Simulation summary

AgNaBeF$_4$ [P6$_3$, no. 173] by DFT (r2SCAN) => mean electron effective mass 0.63 electron masses
MgZn5STe5 [P3m1] by DFT (PBEsol) => mean electron effective mass 0.15 electron masses
Ag2ClI [P4mm] by r2SCAN+D4 => mean electron effective mass 0.24 electron masses
SrZrO$_3$ [Pnma, no. 62] by DFT (PBEsol) => mean electron effective mass 0.67 electron masses
Tl3GeF7 [P4/mbm], +1.6% biaxial strain in the (001) plane, other dimensions held by DFT (r2SCAN) => mean electron effective mass 0.51 electron masses
Hf$_2$ZrGeO$_8$ [Amm2, no. 38] by DFT (PBEsol) => mean electron effective mass 0.73 electron masses
Cu2InAlSe4 [P-3m1], +0.75% uniaxial strain along [11-20] by GLLB-SC => mean electron effective mass 0.16 electron masses
GeSi$_3$O$_8$ [C2, no. 5], [010] axis strained uniaxially by -1% by RPBE => mean electron effective mass 0.66 electron masses